Within DFT-r2SCAN, tetragonal LaC2 (I4/mmm) (at 12 GPa) is found to have an ab-plane ρ × λ of 13.84 10⁻¹⁶ Ω m² and a ρλ figure of merit for c-axis transport of 9.012 10⁻¹⁶ Ω m².
tetragonal TiTaSi₂ (titanium tantalum silicide) (P4/mmm) was studied in MACE-MPA-0 (machine-learned potential), where its lowest zone-center optical phonon frequency (negative if imaginary) equals 46.36 cm^-1.